Computed values

At the HSE level, AlAu3O4 [Cccm] shows a calculated E_gap of 0.59 eV.